{"compound": "β-Si₃N₄", "system": "vacancy-P pair (V_N–P_Si), charge +1, spin 1/2, on the N site with 3 Si at a mean 1.74 Å, about C1 symmetry, nucleus: N with 3 Si at 1.72 to 1.74 Å, 4.48 Å from the atom with the most spin", "method": "r2SCAN on HSE06 geometries", "remark": "this charge is never the stable one", "C_Q(¹⁴N) [MHz]": -2.05, "net spin within the atom's Voronoi cell [electrons]": 0.063}
{"compound": "wurtzite GaN", "space_group": "#186", "system": "antisite Ga on the N sublattice (Ga_N), charge -1, spin 1/2, about Cs symmetry, nucleus: N with 4 Ga at 1.91 to 1.98 Å, 3.27 Å from the atom with the most spin", "method": "r2SCAN on HSE06 geometries", "C_Q(¹⁴N) [MHz]": -0.76, "net spin within the atom's Voronoi cell [electrons]": 0.035}